Simulation summary

At the LAK level, Ni2Si6Ti [P-3m1] (remark: doubtful: it includes the strain energy of another functional's geometry) shows a formation energy of -0.18 eV/atom. According to WC, LiHS [Pmc21] has a formation energy of -0.79 eV/atom. In experiments on LiHS (phase not stated), the formation enthalpy is -254.4 kJ/mol. According to r2SCAN-L, Ge4SeTe3 [Cm] (remark: doubtful: it includes the strain energy of another functional's geometry) has a formation energy of -0.08 eV/atom. At the r2SCAN level, In2O4Yb [C2/m] shows a formation energy of -2.30 eV/atom. At the HSE06+D3(BJ) level, C6H6N2O2S [P-1] (remark: doubtful: it includes the strain energy of another functional's geometry) shows a formation energy of -0.19 eV/atom. At the r2SCAN level, Sn3SeTe2 [I4/mmm] shows a formation energy of -0.29 eV/atom. According to r2SCAN, AsGa6N2P3 [P3m1] has a formation energy of -0.29 eV/atom. According to rMS-RPBEl, Au2BiSn [Cm] (remark: doubtful: it includes the strain energy of another functional's geometry) has a formation energy of -0.16 eV/atom. According to HSE06, Ti2TaCo [Ama2] (remark: doubtful: it includes the strain energy of another functional's geometry) has a formation energy of 0.08 eV/atom. According to HSE06, CuLa2LiO2S2 [P-4m2] has a formation energy of -2.46 eV/atom. At the PET-OMat-S (machine-learned potential) level, Cu2PbSeSnTe3 [Ama2] shows a formation energy of -0.17 eV/atom. At the PBEsol level, HgPb4S3Se2 [I4/mmm] shows a formation energy of -0.43 eV/atom.